According to HSE06 ΔSCF on r²SCAN+rVV10 geometries, a surface As atom (bonded to 3 Ga, and to Ga of the adsorbate; 0.1 Å below the adsorbate-free surface's top heavy atom) beside intact adsorbed GaMe3 on clean GaAs(110) surface (surface coverage 0.74 nm⁻²) (remark: its lab check passed, but had no case like this; at best metastable, as a reacted form is lower) has a XPS chemical shift of As 3d5/2 from the substrate component of 0.01 eV.